Calculated properties

A tungsten atom occupying a hafnium lattice site (WHf) in orthorhombic HfO$_2$ (space group Pca2$_1$) (charge 0, spin 1, about C1 symmetry, nucleus: Hf with 7 O at 2.03 to 2.25 Å, 3.48 Å from the atom with the most spin) was studied in r2SCAN on HSE06 geometries (remark: hardly checked against measurements for such a metal; the electron may be partly the host's own; the isotropic part lacks core polarization), where its isotropic ¹⁷⁷Hf hyperfine coupling a equals 6.92 MHz and its axial ¹⁷⁷Hf hyperfine coupling b (A∥ = a + 2b) equals 0.30 MHz.